DFT results

At the ωB97X-D3(BJ) level, the homogeneous gas reaction SiH(CH₃)₃ + SiCl₂ → CH₃Si(CH₃)₂SiHCl₂ (bond insertion) shows a Hirshfeld charge on the less positive Si at the reaction site in the product of 0.24 e and a Hirshfeld charge on the more positive Si at the reaction site in the product of 0.29 e.